Ti2AlC (space group P6_3/mmc, hexagonal), bound B–vacancy pair, with the vacancy on the Ti site,, B adjacent to 3 C by PBEsol on rescaled r2SCAN geometries (remark: not checked against measurements; the lone vacancy reconstructs, with one Al atom moved from its own site to a site of Ti) => interstitial B–vacancy binding energy without zero-point correction (positive = attractive) 0.95 eV, B–vacancy binding energy (relative to interstitial B, positive for attraction, with r2SCAN ZPE correction) 0.91 eV
titanium aluminide (space group P4/mmm, tetragonal), bound B–vacancy pair, with the vacancy on the Al site,, B coordination: 8 Ti + 4 Al by PBEsol on rescaled r2SCAN geometries (remark: not checked against measurements; run without spin, though r2SCAN would give the crystal moments) => interstitial B–vacancy binding energy without zero-point correction (positive = attractive) 1.32 eV, B–vacancy binding energy (relative to interstitial B, positive for attraction, with r2SCAN ZPE correction) 1.41 eV